(11-20)-oriented Ga4InAs4Sb surface in R3m, no. 160, 8.3 Å film by r²SCAN => valence band maximum below the vacuum level 5.05 eV
(11-20)-oriented Ca2NI surface in R-3m, no. 166, 3.8 Å film by GGA-PBE => valence band maximum below the vacuum level 3.33 eV
Sb4Se3Te3 in Pm, no. 6, nanosheet, 1 layer by PBE+D3(BJ) (remark: doubtful) => valence band maximum below the vacuum level 4.50 eV
(001)-oriented perovskite SnCdO3 surface, 5.6 Å film by r2SCAN+D3(BJ) => valence band maximum below the vacuum level 6.49 eV